Crystal & Symmetry & Theory & Zero-frequency electronic refractive index & Clamped-ion dielectric permittivity ε(∞) & Index of refraction n for 589 nm light & Static electronic birefringence & Double refraction for 589 nm light & Direct absorption edge (α = 1 μm⁻¹) [eV] \\
\hline
Sr₂ZnPdO₅ & #36 & r²SCAN shifted to the HSE06 gap & 2.28 & 5.21 & 2.46 & 0.285 & 0.365 & 2.51 \\